Relaxed structures from a DFT study of Mn substituting for Co at the coincidence interface of Si-terminated CoSi2(111) with N-terminated WC-type TaN(0001)

They can include metastable forms and reference structures, such as a clean host or a free molecule. Learned potentials proposed many of the starting structures, and made any amorphous part.

A slab (Co34MnN48Si70Ta36), relaxed in r2SCAN with the first 45 atoms held:
189
Lattice="9.3964 3.255 0 -7.5171 6.51 0 0 0 36.38" pbc="T T F"
Ta 7.834 2.741 13.385
Ta 1.243 6.477 13.397
Ta -1.62 7.061 13.447
Ta -4.402 7.584 13.423
Ta 0.34 1.654 13.502
Ta 5.021 3.206 13.506
Ta 2.19 3.766 13.502
Ta -0.641 4.386 13.514
Ta -3.502 4.877 13.504
Ta 6.88 5.431 13.491
Ta 4.037 5.917 13.502
Ta 3.084 8.672 13.487
N -1.221 1.073 14.719
N 1.466 8.096 14.665
N -2.223 3.815 14.759
N 5.325 4.849 14.752
N -0.349 6.086 14.77
N -5.903 7.038 14.83
N 4.295 7.526 14.759
N -1.121 8.677 14.821
N 3.455 2.626 14.873
N 0.604 3.313 14.901
N 2.375 5.402 14.858
N -3.159 6.54 14.853
Si 0.085 7.573 15.648
Si -4.241 7.507 15.932
Si 1.646 4.193 16.083
Si -0.588 0.895 16.301
Si -2.207 4.074 16.448
Si 5.314 4.475 16.415
Si 3.679 7.435 16.369
Co -2.213 6.383 16.715
Co -6.064 6.495 16.767
Co 6.92 2.899 16.895
Co 3.489 3.047 16.857
Co 1.75 6.306 16.904
Co -0.223 3.015 17.001
Co 5.385 6.49 17.513
Si -0.274 5.268 17.642
Si -4.089 5.486 17.621
Si 1.522 8.485 17.634
Si -2.158 1.924 17.802
Si 5.203 1.877 17.822
Si 1.625 2.029 17.787
Si 3.479 5.184 17.825
N 1.542 0.548 6.513
N 6.242 2.172 6.504
N 3.427 2.716 6.516
N 0.609 3.262 6.521
N -2.211 3.803 6.524
N 8.124 4.349 6.513
N 5.307 4.886 6.523
N 2.492 5.427 6.514
N -0.333 5.969 6.507
N -3.156 6.51 6.512
N 4.364 7.598 6.52
N 1.545 8.142 6.5
Ta 3.112 1.078 7.578
Ta 0.295 1.626 7.587
Ta 7.812 2.709 7.565
Ta 4.995 3.249 7.584
Ta 2.177 3.792 7.588
Ta -0.644 4.336 7.591
Ta -3.465 4.875 7.593
Ta 6.874 5.423 7.594
Ta 4.058 5.961 7.593
Ta 1.237 6.503 7.567
Ta -1.587 7.045 7.571
Ta 3.113 8.674 7.578
N 1.546 0.539 9.144
N 6.243 2.166 9.133
N 3.429 2.708 9.148
N 8.127 4.347 9.144
N 2.493 5.414 9.145
N -0.334 5.957 9.137
N -3.154 6.499 9.143
N 1.551 8.132 9.128
N 0.609 3.253 9.155
N -2.212 3.794 9.157
N 5.308 4.878 9.156
N 4.368 7.585 9.152
Ta 7.815 2.714 10.536
Ta 1.236 6.502 10.54
Ta -1.587 7.046 10.549
Ta 3.113 1.078 10.553
Ta 0.297 1.63 10.57
Ta 4.996 3.251 10.568
Ta 2.177 3.79 10.571
Ta -0.647 4.336 10.576
Ta -3.468 4.873 10.576
Ta 6.873 5.427 10.578
Ta 4.056 5.958 10.578
Ta 3.114 8.673 10.558
N 1.54 0.534 12.001
N -1.255 1.105 11.991
N 6.249 2.165 11.976
N 3.439 2.707 12.006
N 0.612 3.267 12.024
N -2.214 3.808 12.03
N 5.311 4.867 12.024
N 2.49 5.401 11.996
N -0.342 5.971 11.979
N -3.158 6.495 11.992
N 4.35 7.582 12.02
N 1.55 8.13 11.952
Si 3.429 3.01 19.249
Si 7.143 2.966 19.211
Si -5.998 6.287 19.153
Si -2.168 6.251 19.151
Si 1.56 6.269 19.192
Si -0.304 3.003 19.266
Si 5.282 6.147 19.615
Co -4.085 5.132 19.863
Co 1.534 8.438 19.931
Co 1.576 1.891 20.031
Co 5.275 1.87 20.041
Co -0.324 5.186 19.952
Co 3.379 5.137 20.094
Co 7.215 5.124 20.059
Si -0.295 0.811 20.795
Si -2.176 4.091 20.784
Si 1.506 4.06 20.796
Si -4.097 7.282 20.801
Si -0.33 7.334 20.779
Si 3.386 7.362 20.784
Si 5.302 4.008 20.852
Si 1.559 1.883 22.334
Si 5.308 1.876 22.347
Si -4.088 5.143 22.26
Si -0.335 5.163 22.291
Si 1.542 8.417 22.285
Si 3.421 5.143 22.372
Si 7.176 5.138 22.361
Co -0.334 0.807 23.091
Co 5.295 4.046 23.126
Co -2.213 4.073 23.069
Co 1.535 4.061 23.078
Co -4.08 7.289 23.099
Co -0.319 7.32 23.081
Co 3.424 7.337 23.07
Si -5.975 6.235 23.848
Si 1.554 6.245 23.849
Si 5.303 6.237 23.846
Si -0.349 2.972 23.852
Si 3.42 2.954 23.872
Si 7.189 2.972 23.86
Si -2.198 6.231 23.866
Si 1.536 4.055 25.314
Si -0.344 0.799 25.391
Si 5.301 4.041 25.41
Si -2.201 4.053 25.364
Si -4.069 7.309 25.404
Si -0.305 7.325 25.375
Si 3.431 7.309 25.374
Co -5.966 6.211 26.144
Co 5.33 6.233 26.15
Co -0.321 2.977 26.165
Co 3.381 2.986 26.2
Co 7.181 2.966 26.168
Co -2.185 6.227 26.199
Co 1.562 6.205 26.163
Si 1.524 1.803 26.931
Si 5.296 1.899 26.944
Si -4.09 5.145 26.934
Si 7.194 5.134 26.934
Si -0.362 5.162 26.864
Si 3.497 5.188 26.926
Si 1.555 8.388 26.927
Mn 1.497 4.085 27.722
Si -0.368 2.94 28.477
Si 3.494 2.932 28.497
Si 7.193 2.985 28.467
Si -5.973 6.214 28.467
Si -2.15 6.206 28.509
Si 5.323 6.226 28.463
Si 1.576 6.259 28.483
Co 1.518 1.896 29.224
Co 3.433 5.135 29.22
Co -4.062 5.168 29.228
Co 1.549 8.331 29.246
Co -2.166 1.914 29.258
Co 5.32 1.865 29.25
Si -0.315 0.721 29.887
Si -2.304 4.036 29.896
Si 5.342 4.061 29.887
Si -4.123 7.318 29.861
Si 3.499 7.321 29.864
Si -0.344 7.399 29.906
Si 1.818 3.904 30.142

A slab (Co34MnN48Si70Ta36, net moment 3.4 μB), relaxed in r2SCAN with the first 45 atoms held:
189
Lattice="9.3964 3.255 0 -7.5171 6.51 0 0 0 36.38" pbc="T T F"
Ta 7.834 2.741 13.385
Ta 1.243 6.477 13.397
Ta -1.62 7.061 13.447
Ta -4.402 7.584 13.423
Ta 0.34 1.654 13.502
Ta 5.021 3.206 13.506
Ta 2.19 3.766 13.502
Ta -0.641 4.386 13.514
Ta -3.502 4.877 13.504
Ta 6.88 5.431 13.491
Ta 4.037 5.917 13.502
Ta 3.084 8.672 13.487
N -1.221 1.073 14.719
N 1.466 8.096 14.665
N -2.223 3.815 14.759
N 5.325 4.849 14.752
N -0.349 6.086 14.77
N -5.903 7.038 14.83
N 4.295 7.526 14.759
N -1.121 8.677 14.821
N 3.455 2.626 14.873
N 0.604 3.313 14.901
N 2.375 5.402 14.858
N -3.159 6.54 14.853
Si 0.085 7.573 15.648
Si -4.241 7.507 15.932
Si 1.646 4.193 16.083
Si -0.588 0.895 16.301
Si -2.207 4.074 16.448
Si 5.314 4.475 16.415
Si 3.679 7.435 16.369
Co -2.213 6.383 16.715
Co -6.064 6.495 16.767
Co 6.92 2.899 16.895
Co 3.489 3.047 16.857
Co 1.75 6.306 16.904
Co -0.223 3.015 17.001
Co 5.385 6.49 17.513
Si -0.274 5.268 17.642
Si -4.089 5.486 17.621
Si 1.522 8.485 17.634
Si -2.158 1.924 17.802
Si 5.203 1.877 17.822
Si 1.625 2.029 17.787
Si 3.479 5.184 17.825
N 1.542 0.547 6.513
N 6.242 2.172 6.504
N 3.427 2.716 6.516
N 0.609 3.262 6.521
N -2.211 3.803 6.524
N 8.124 4.349 6.513
N 5.307 4.886 6.523
N 2.492 5.427 6.514
N -0.333 5.969 6.507
N -3.156 6.51 6.512
N 4.364 7.598 6.519
N 1.545 8.142 6.5
Ta 3.112 1.078 7.578
Ta 0.295 1.626 7.587
Ta 7.812 2.709 7.564
Ta 4.995 3.249 7.584
Ta 2.178 3.792 7.588
Ta -0.644 4.336 7.591
Ta -3.465 4.875 7.592
Ta 6.874 5.423 7.594
Ta 4.058 5.961 7.593
Ta 1.237 6.503 7.567
Ta -1.587 7.045 7.571
Ta 3.113 8.674 7.578
N 1.546 0.539 9.144
N 6.243 2.166 9.133
N 3.429 2.708 9.148
N 8.127 4.347 9.144
N 2.493 5.413 9.145
N -0.334 5.957 9.137
N -3.154 6.499 9.143
N 1.551 8.132 9.128
N 0.609 3.253 9.155
N -2.212 3.794 9.157
N 5.308 4.878 9.156
N 4.368 7.585 9.152
Ta 7.815 2.714 10.536
Ta 1.236 6.502 10.54
Ta -1.587 7.046 10.549
Ta 3.113 1.078 10.553
Ta 0.297 1.63 10.57
Ta 4.996 3.251 10.568
Ta 2.177 3.79 10.571
Ta -0.647 4.336 10.576
Ta -3.468 4.873 10.576
Ta 6.873 5.427 10.578
Ta 4.056 5.958 10.578
Ta 3.114 8.674 10.558
N 1.54 0.534 12.001
N -1.255 1.105 11.991
N 6.249 2.165 11.976
N 3.439 2.707 12.006
N 0.612 3.267 12.024
N -2.214 3.808 12.03
N 5.311 4.867 12.024
N 2.49 5.401 11.996
N -0.342 5.971 11.979
N -3.158 6.495 11.992
N 4.35 7.582 12.02
N 1.55 8.13 11.952
Si -2.169 6.251 19.15
Si 7.144 2.968 19.21
Si -5.998 6.286 19.154
Si 1.558 6.268 19.193
Si -0.306 3.005 19.267
Si 3.428 3.011 19.251
Si 5.276 6.144 19.614
Co -4.084 5.128 19.861
Co 1.536 8.436 19.931
Co 1.574 1.893 20.029
Co 5.276 1.872 20.039
Co -0.326 5.185 19.954
Co 3.376 5.135 20.096
Co 7.211 5.125 20.057
Si -0.299 0.81 20.788
Si -2.176 4.09 20.784
Si 1.504 4.06 20.809
Si -4.098 7.281 20.784
Si -0.329 7.335 20.774
Si 3.385 7.36 20.785
Si 5.299 4.008 20.852
Si 1.547 1.893 22.336
Si 5.3 1.882 22.346
Si -4.089 5.145 22.259
Si -0.333 5.163 22.298
Si 1.541 8.415 22.285
Si 3.411 5.147 22.38
Si 7.178 5.14 22.362
Co -0.336 0.804 23.078
Co -2.215 4.071 23.069
Co 1.527 4.064 23.097
Co 5.291 4.055 23.124
Co -4.095 7.292 23.07
Co -0.323 7.324 23.069
Co 3.426 7.341 23.072
Si -2.206 6.233 23.837
Si 1.547 6.241 23.846
Si 5.3 6.242 23.841
Si -0.345 2.976 23.856
Si 3.408 2.958 23.86
Si 7.184 2.973 23.854
Si -5.979 6.237 23.856
Si -0.342 0.807 25.377
Si -2.205 4.055 25.384
Si 1.544 4.063 25.388
Si 5.29 4.051 25.416
Si -4.093 7.309 25.373
Si -0.332 7.317 25.379
Si 3.423 7.331 25.386
Co -2.214 6.228 26.139
Co 1.548 6.231 26.146
Co 5.302 6.231 26.142
Co -0.318 2.967 26.159
Co 3.402 2.954 26.165
Co 7.184 2.974 26.154
Co -5.979 6.254 26.159
Si 5.301 1.884 26.928
Si -4.099 5.145 26.921
Si -0.332 5.143 26.925
Si 3.426 5.137 26.927
Si 7.185 5.148 26.928
Si 1.545 8.399 26.929
Si 1.54 1.888 27.006
Si -0.322 2.984 28.442
Si 3.42 2.956 28.448
Si 7.184 2.979 28.441
Si -5.99 6.241 28.446
Si -2.219 6.229 28.434
Si 1.549 6.224 28.437
Si 5.303 6.23 28.447
Co -2.194 1.92 29.221
Co 5.312 1.9 29.22
Co -4.129 5.146 29.211
Co -0.35 5.146 29.218
Co 3.443 5.112 29.219
Co 1.551 8.381 29.221
Mn 1.538 1.891 29.662
Si -2.254 4.092 29.853
Si 5.35 4.076 29.856
Si -0.336 7.312 29.865
Si 3.418 7.265 29.853
Si -0.516 0.688 30.002
Si 1.541 4.271 30
Si -3.914 7.215 29.993
